DFT results

H₃PO₄-facilitated water attack on cluster-modeled SiCN (SiF₃-N(CH₃)SiH₃) with Si-N bond rupture in an aqueous medium (associative attack at 1 molar etchant, with 3 more water molecules included explicitly) was studied in LC-ωPBE-D3(BJ)/SMD//B3LYP-D4 (remark: this method missed its lab check), where its ΔG(INT3, adduct) vs. separated reactants at 25 °C equals -49.2 kJ mol⁻¹, its ΔG(TS4) vs. separated reactants (Si-O breaks, H transfer, 25 °C) equals 5.1 kJ mol⁻¹, its free energy ΔG of the fourth reaction intermediate referenced to infinitely separated reactants (adduct, 25 °C) equals -18.4 kJ mol⁻¹ and its free energy of the product complex with respect to the isolated reactants at 25 °C equals -39.4 kJ mol⁻¹. the cleavage of the Si–N bond in the oxynitride cluster model Si(OSiH₃)₂(NH₂)–NHSiH₃ of silicon oxynitride by F⁻ and NH₄⁺ in water (reactants plus 3 explicit H2O, preformed etchant complex conc. 1 M, associative mechanism) was studied in ωB97M-V/C-PCM//B3LYP-D4 (remark: this method missed its lab check), where its ΔG(INT3, adduct) vs. separated reactants at 25 °C equals 27.4 kJ mol⁻¹, its Gibbs free energy change at 25 °C from the separated reactants to transition state 4 (H-transfer step) equals 28.7 kJ mol⁻¹, its free energy ΔG of the fourth reaction intermediate referenced to infinitely separated reactants (adduct, 25 °C) equals 24.6 kJ mol⁻¹, its relative Gibbs energy of TS5 (H transfer, 25 °C, separated reactants = 0) equals 31.0 kJ mol⁻¹, its free-energy difference at 25 °C (fifth intermediate, an adduct, minus separated reactants) equals -9.4 kJ mol⁻¹ and its relative free energy of TS6 (Si-N scission, 25 °C, isolated reactants = 0) equals 3.4 kJ mol⁻¹. Si-O hydrolysis of SiF₃-OTi(OH)₃ (Ti silicate cluster) aided by H₃PO₄(aq) (associative attack at 1 molar etchant, with 3 more water molecules included explicitly) was studied in ωB97M-V/C-PCM//B3LYP-D4 (remark: this method missed its lab check; includes the metal's uptake of water; the metal may hold too few waters; forms with a further bridge, which can be much lower, were left out), where its ΔG(INT3, adduct) vs. separated reactants at 25 °C equals 6.9 kJ mol⁻¹, its ΔG(TS4) vs. separated reactants (Si-O breaks, H transfer, 25 °C) equals 39.7 kJ mol⁻¹ and its free energy of the product complex with respect to the isolated reactants at 25 °C equals 22.3 kJ mol⁻¹. the aqueous cleavage of the Si-N bond of SiCl(OH)2-NHSiH3 (a cluster model of nitride with leftover Cl) by HO2⁻ (keeping its O-O bond) (3 further explicit waters, etchant at 1 mol/L, associative path) was studied in r2SCAN-D4/SMD//B3LYP-D4 (remark: this method missed its lab check), where its ΔG(INT3, adduct) vs. separated reactants at 25 °C equals 2.5 kJ mol⁻¹, its ΔG‡ of TS4 (Si–N bond scission) measured from the separated reactants at 25 °C equals 6.9 kJ mol⁻¹ and its free energy of the product complex with respect to the isolated reactants at 25 °C equals -39.4 kJ mol⁻¹. the aqueous cleavage of the Si-O bond of Si(CF3)(OH)2-OSiH3 (a cluster model of a low-k film or a silane's monolayer) by water (helped by H3PO4) (3 further explicit waters, etchant at 1 mol/L, associative path) was studied in ωB97M-V/SMD//B3LYP-D4 (remark: this method missed its lab check), where its ΔG(INT3, adduct) vs. separated reactants at 25 °C equals 46.3 kJ mol⁻¹, its ΔG‡ of TS4 (Si–O bond scission) measured from the separated reactants at 25 °C equals 48.4 kJ mol⁻¹ and its free energy of the product complex with respect to the isolated reactants at 25 °C equals 29.8 kJ mol⁻¹. Within ωB97M-V/C-PCM//B3LYP-D4, the reaction SiF₃-OGa(OH)₂(H₂O) + H₃PO₄ (aqueous Si–O cleavage, Ga silicate cluster model) (associative attack at 1 molar etchant, with 3 more water molecules included explicitly) (remark: this method missed its lab check; includes the metal's uptake of water; the metal may hold too few waters; forms with a further bridge, which can be much lower, were left out) is found to have a ΔG(INT3, adduct) vs. separated reactants at 25 °C of -23.6 kJ mol⁻¹, a free energy ΔG of the fourth reaction intermediate referenced to infinitely separated reactants (adduct, 25 °C) of -9.9 kJ mol⁻¹, a ΔG(TS5, Si-O breaking) at 25 °C relative to separated reactants of 16.0 kJ mol⁻¹ and a free energy of the product complex with respect to the isolated reactants at 25 °C of -5.2 kJ mol⁻¹. Within ωB97M-V/SMD//B3LYP-D4, the aqueous cleavage of the Si-O bond of Si(OSiH3)2F-OSiH3 (a cluster model of SiO2) by water (helped by F⁻) (3 further explicit waters, etchant at 1 mol/L, associative path) (remark: this method missed its lab check) is found to have a ΔG(INT3, adduct) vs. separated reactants at 25 °C of 51.9 kJ mol⁻¹. Within r2SCAN-D4/SMD//B3LYP-D4, the aqueous cleavage of the Si-N bond of Si(OPO(OH)2)(OH)2-NHSiH3 (a cluster model of nitride in phosphoric acid) by HF with H3PO4 (reactants plus 3 explicit H2O, preformed etchant complex conc. 1 M, associative mechanism) (remark: this method missed its lab check) is found to have a ΔG(INT3, adduct) vs. separated reactants at 25 °C of -56.6 kJ mol⁻¹, a ΔG‡ of TS4 (Si–N bond scission) measured from the separated reactants at 25 °C of -31.6 kJ mol⁻¹ and a free energy of the product complex with respect to the isolated reactants at 25 °C of -102.1 kJ mol⁻¹.